{"compound": "Ge1 O24 Pb7 Zr8", "space_group": "P1", "method": "DFT-PBEsol", "magnetic moment [Bohr magnetons per atom]": 0.00}
{"compound": "bismuth manganese vanadium oxide (BiMnVO₅)", "space_group": "P-1", "method": "DFT (r2SCAN)", "magnetic moment [Bohr magnetons per atom]": 0.00}
{"compound": "cesium iridium oxide (Cs₃Ir₂O₈)", "space_group": "R-3m", "method": "DFT (r2SCAN)", "remark": "the magnetic order is undecided", "magnetic moment [Bohr magnetons per atom]": 0.23}
{"compound": "barium zinc tin oxide (Ba₇ZnSn₁₂O₃₂)", "space_group": "Cm", "method": "r²SCANh", "magnetic moment [Bohr magnetons per atom]": 0.00}
{"compound": "platinum selenide (Pt₃Se₄)", "space_group": "R-3m", "method": "r²SCAN+D4", "magnetic moment [Bohr magnetons per atom]": 0.00}
{"compound": "Lu24Cu7WO48", "space_group": "P1", "method": "r²SCAN+U", "magnetic moment [Bohr magnetons per atom]": 0.01}
{"compound": "CuIn3P2S2", "space_group": "P-4m2", "method": "r²SCAN+rVV10", "magnetic moment [Bohr magnetons per atom]": 0.00}
{"compound": "Y2W2O7", "space_group": "C2/m", "method": "r²SCAN+U", "remark": "the magnetic order is undecided", "magnetic moment [Bohr magnetons per atom]": 0.00}
{"compound": "YCr(BO3)2", "space_group": "R-3", "method": "r²SCAN+U+rVV10", "remark": "the magnetic order is undecided", "magnetic moment [Bohr magnetons per atom]": 0.30}
{"compound": "gallium aluminum nitride (GaAl₃N₄)", "space_group": "Cm", "method": "hybrid DFT (HSE06)", "magnetic moment [Bohr magnetons per atom]": 0.00}
{"compound": "hafnium aluminum carbide (Hf₃AlC)", "space_group": "Cmcm", "method": "DFT (r2SCAN)", "magnetic moment [Bohr magnetons per atom]": 0.00}
{"compound": "Zr5Pb3Si", "space_group": "P63/mcm", "method": "DFT (r2SCAN)", "magnetic moment [Bohr magnetons per atom]": 0.00}
{"compound": "PbTi2O6", "space_group": "C2/m", "method": "hybrid DFT (HSE06)", "magnetic moment [Bohr magnetons per atom]": 0.00}
{"compound": "intermetallic CrRh₆Ga₅", "space_group": "Cmmm", "method": "DFT (r2SCAN)", "remark": "the magnetic order is undecided", "magnetic moment [Bohr magnetons per atom]": 0.32}
{"compound": "Ca5 N6 Si2", "space_group": "C2/c", "method": "hybrid DFT (HSE06)", "magnetic moment [Bohr magnetons per atom]": 0.00}
{"compound": "α-lead tetrafluorostannate", "method": "rev-vdW-DF2", "magnetic moment [Bohr magnetons per atom]": 0.00}
{"compound": "SiB6", "space_group": "R-3m", "method": "DFT (r2SCAN)", "magnetic moment [Bohr magnetons per atom]": 0.08}
{"compound": "Ca2Pt2Ga", "space_group": "C2/c", "method": "DFT (LDA)", "magnetic moment [Bohr magnetons per atom]": 0.00}
{"compound": "strontium zinc arsenide (Sr₅Zn₆As₈)", "space_group": "C2/m", "method": "DFT (r2SCAN)", "magnetic moment [Bohr magnetons per atom]": 0.00}
{"compound": "Cu2HgGeSeS3", "space_group": "Cm", "method": "DFT (r2SCAN)", "magnetic moment [Bohr magnetons per atom]": 0.00}
{"compound": "TiNb2Mo", "space_group": "Fm-3m", "method": "DFT (r2SCAN)", "magnetic moment [Bohr magnetons per atom]": 0.00}
{"compound": "intermetallic Zr₅ZnPb₃", "space_group": "P6₃/mcm", "method": "DFT (r2SCAN)", "magnetic moment [Bohr magnetons per atom]": 0.00}
{"compound": "lithium copper gallium selenide (LiCuGa₂Se₄)", "space_group": "I-4", "method": "DFT (r2SCAN)", "magnetic moment [Bohr magnetons per atom]": 0.00}
{"compound": "strontium platinum titanium oxide (Sr₂PtTiO₆)", "space_group": "I4/m", "method": "hybrid DFT (HSE06)", "magnetic moment [Bohr magnetons per atom]": 0.00}